[harmonic transition-state theory on RPBE//rev-vdW-DF2] reaction SiH4* → SiH3* + H* on Si-terminated CoSi2(111) precovered with 2.7 Me-amd per nm², 1.49 nm² cell, Me-amd: N,N'-dimethylacetamidinate (remark: the layer has a lower arrangement that the search missed; counts from the reactant's rearranged layer): log10(reaction probability per collision from the gas) at 300 °C, site blocking by the layer ignored = -15.5
[r2SCAN+rVV10] amorphous Si2N2O with 1.7 NH2, 3.4 OH and 3.4 NH per nm², reaction NH2* + N2H4 → NHNH2* + NH3 (surface group's replacement), lateral cell size 1.18 nm² (remark: its edge-sharing tetrahedra may be unusually reactive; one patch of a glass that a learned potential made): ΔE_ZPE of reaction, separated products minus separated reactants = -0.01 eV
[RPBE] Br at the Σ5 symmetric tilt grain boundary on the (310) plane with [001] tilt axis in fcc Cu, solute coverage of one atom per 0.81 nm² (remark: only its sign in r2SCAN was checked against measurements): Δ(2γ_int) per solute atom in the Rice-Wang model, solute at its most stable site on either fracture surface (negative = embrittling) = -3.02 eV
[PBEsol ΔSCF on r2SCAN+rVV10 geometries] MgO(100) (clean surface), C atom (in a molecule with no bond to the surface; bonded to H, 2 C and Hf; one of 5 alike) of intact adsorbed HfCp(NMe2)3, coverage = 0.71/nm2 (remark: not checked against measurements): BE(C 1s) − BE(C 1s of C bonded to H, 2 C and Hf in gaseous HfCp(NMe2)3) = -0.03 eV
[r2SCAN+rVV10] GaN(10-10) with each surface Ga terminated by one F and each surface N by one H, etch step *GaF + HF(g) → *GaF-F + H (on 1 N) (HF splitting its H-F bond), 0.99 nm² slab model (remark: not checked against measurements; a higher saddle may lie on the way; the saddle covers only a later part of the step; the saddle covers only part of the step): Ea,rev = 0.92 eV
[optB88-vdW//rev-vdW-DF2] AlH3(N(CH3)3) adsorbed on Al/Rh-terminated RhAl(110) precovered with 15.8 Al per nm², 1.01 nm² cell (remark: the same calculation in rev-vdW-DF2 missed its lab check on clean surfaces; the surface itself rearranges; an adsorbed state may be short-lived): ΔE_ads (negative for stable adsorption) = -1.37 eV
[DFT (PBEsol)] Re_4/ZnO(10-10) (wurtzite, bare surface), lowest-energy isomer identified, without surface reaction (remark: the same calculation in r2SCAN+rVV10 missed its lab check; rests on an intact structure that is metastable against reacting with the surface; a cluster reacted with the surface in this method): per-atom dissociation energy of the supported cluster into isolated adatoms = 3.58 eV, energy required to detach a single atom from the cluster onto the bare surface as an isolated adatom = 5.53 eV, formation energy per atom relative to the bulk metal = 3.15 eV, binding energy per atom relative to free atoms (positive = bound) = 5.64 eV
[one-shot HSE06 on r2SCAN+rVV10 orbitals and geometries] T-phase (P42/nmc) Hf₀.₅Zr₀.₅O₂ (101) film with 6 layers of metal ions and vacuum on both sides, indexed on a 3.6 × 3.6 × 5.2 Å cell, Hf and Zr in alternate planes, with 2 H2O taken up on each face, doped with 1 La for Hf and 1 interstitial H per 45 Å² cell, dopants in the second cation layer at the face with the higher vacuum level before doping (remark: not checked against measurements): solution energy relative to hexagonal La₂O₃, H₂O and monoclinic HfO₂ = -0.539 eV per La
[r2SCAN+rVV10 on rescaled r2SCAN geometries] dinickel silicide (Ni₂Si) (Pnma), one S atom captured by the Si monovacancy, S coordinated by 9 Ni, vacancy formation energy included, S from H₂S releasing H₂, removed Si referenced to elemental Si (remark: not checked against measurements): heat of solution without zero-point correction = 1.93 eV, heat of solution with the ZPE correction calculated in r2SCAN = 1.84 eV
[r2SCAN meta-GGA] ZrSi2 (Cmcm), C49 structure, axes c < a < b, in tension along [001], other stresses relaxed (remark: past the first instability in r2SCAN): [100] lateral strain at a longitudinal tensile strain of 25% = -5.0 %, [100] lateral strain at a longitudinal tensile strain of 27.5% = -6.3 %
[HISS + one-dimensional multiphonon theory with HSE06 coupling] wurtzite beryllium oxide, B_Be, total magnetic moment 0 μB for q = +1 and 1 μB for q = 0 (remark: one charge is never the lowest (negative U); one vibration describes it poorly; from an extrapolated curve; other routes probably dominate; such values missed their lab check badly, and real capture can be far faster): σn (direct multiphonon, 300 K, q = +1) = 9.3e-18 cm²
[transition-state theory with Eckart tunneling on ωB97M-V//ωB97X-D3(BJ)] gas-phase conversion of BBrF₂ to BF₃ via protonolysis by HF with release of HBr (remark: this method missed its lab check on rates): log10(k∞/cm³ molecule⁻¹ s⁻¹) at 100 °C = -18.5, log10(k∞/cm³ molecule⁻¹ s⁻¹) at 200 °C = -17.4, log10(k∞/cm³ molecule⁻¹ s⁻¹) at 300 °C = -16.6, log10(k∞/cm³ molecule⁻¹ s⁻¹) at 400 °C = -16.0
[DFT (PBEsol)] non-polar orthorhombic (Pbcn) HfO2 with S on 6.25% of the anion sites, fully relaxed Hf₃₂O₆₀S₄ supercell (remark: not checked against measurements): energy relative to the polar orthorhombic Pca2_1 phase = 14.2 meV per formula unit
[HSE06 hybrid DFT] manganese substituting for molybdenum next to one hydrogen adatom in free-standing monolayer 2H-MoSe₂ (remark: the same atoms are lower as another defect; such sites, shapes and spins missed their lab check): Bader charge of the Mn atom in charge state 0 = 1.00 e, shortest H–Se bond length, charge state 0 = 1.48 Å, H atom height h relative to the outer atomic plane of the sheet at charge 0 = 1.20 Å, Bader charge of the H atom in charge state 0 = -0.07 e, shortest Mn–Se bond length, charge state -1 = 2.40 Å, Bader charge of the Mn atom in charge state -1 = 1.02 e
[G0W0@ωB97X-D3(BJ)//ωB97X-D3(BJ)] gaseous TaCl4(OEt), name: tetrachloro(ethoxo)tantalum (remark: not checked against measurements): IE of occupied level 1, numbered from the top with degenerate levels merged = 10.9 eV, IE of occupied level 2, numbered from the top with degenerate levels merged = 11.3 eV, IE of occupied level 3, numbered from the top with degenerate levels merged = 11.5 eV, IE of occupied level 4, numbered from the top with degenerate levels merged = 12.0 eV, IE of occupied level 5, numbered from the top with degenerate levels merged = 12.7 eV, IE of occupied level 6, numbered from the top with degenerate levels merged = 12.7 eV
[ωB97M-V//ωB97X-D3(BJ)] intermediate of the gas-phase oxidative addition Ir(Me-amd)(CO) + CH4 → IrH(Me-amd)(CH3)(CO), singlet, with both the old and the new bonds; Me-amd: N,N'-dimethylacetamidinate (remark: not checked against measurements): enthalpy at 298 K with respect to the infinitely separated reactants = -69.7 kJ/mol